Computed values

crystal & space group & functional & remark & magnetic moment per atom [μB per atom] \\
\hline
V2WO8 (vanadium tungsten oxide) & P-3m1 & r2SCAN+U & - & 0.00 \\
Pm29CdN29S & C2/m & DFT-r2SCAN & 4f moments left out & 0.00 \\
Hf3Ti3N5 & Cm & DFT-r2SCAN & - & 0.00 \\
Ca2GaAlO5 (calcium gallium aluminum oxide) & Ima2 & DFT-r2SCAN & - & 0.00 \\
Nb5Si2N8 & P-6m2 & DFT-r2SCAN & the magnetic order is undecided & 0.05 \\
MgHfZr2N4 & P63/mmc & DFT-r2SCAN & - & 0.00 \\
Al2GeSb2SiO12 & Cmm2 & r2SCAN+rVV10 & - & 0.00 \\
Bi2UO6 & P-3m1 & DFT-r2SCAN & - & 0.00 \\
HfGe (hafnium germanide) & Fm-3m & DFT-r2SCAN & - & 0.00 \\
InAlS2 (indium aluminum sulfide) & P63mc & r2SCAN+rVV10 & - & 0.00 \\
Co3AlSi3 (cobalt aluminum silicide) & Ia-3d & DFT-r2SCAN & the magnetic order is undecided & 0.03 \\
Ti21N23 (titanium nitride) & P4/mmm & DFT-PBEsol & - & 0.00 \\
ZrCd intermetallic & Cmcm & DFT-PBEsol & - & 0.00 \\
In4O5(NO3)2 & P2/c & rev-vdW-DF2 & - & 0.00 \\
Ti3CdB5 & P-3m1 & DFT-r2SCAN & - & 0.00 \\
Cu15O16 & C2/m & DFT-r2SCAN & - & 0.01 \\
KPt3In & P63/mmc & DFT-r2SCAN & - & 0.00 \\
Sc5CoGa2 intermetallic & Pbam & DFT-r2SCAN & the magnetic order is undecided & 0.00 \\
CuAl3O6 (copper aluminum oxide) & R3 & r2SCAN+U & - & 0.20 \\
Hg3ZnS4 & Cmcm & DFT-r2SCAN & - & 0.00 \\
NaHf2N3 (sodium hafnium nitride) & Fddd & DFT-r2SCAN & - & 0.00 \\
lanthanum yttrium oxide (LaYO3) & R-3 & DFT-HSE06 & - & 0.00 \\
NiPd2 intermetallic & I4/mmm & DFT-r2SCAN & - & 0.54 \\
Ca2PbSnSi2O10 & P21 & DFT-r2SCAN & - & 0.00 \\
Sr2Cu2CdTiS6 & P21/c & DFT-r2SCAN & - & 0.00 \\
LiAlGeSiN4 & I-4 & DFT-r2SCAN & - & 0.00 \\
jervisite (NaScSi2O6) & - & DFT-PBEsol & - & 0.00 \\
L12 LaPb3 & Pm-3m & DFT-r2SCAN & - & 0.00 \\
Ba10CuB5N12 & C2/m & DFT-r2SCAN & - & 0.00 \\
LiMgRhSn intermetallic & F-43m & DFT-r2SCAN & - & 0.00 \\
LiGaSi2N4 & I-4 & DFT-HSE06 & - & 0.00 \\
Na3Ga3(TeO6)(AsO4)2 & P321 & DFT-PBEsol & - & 0.00 \\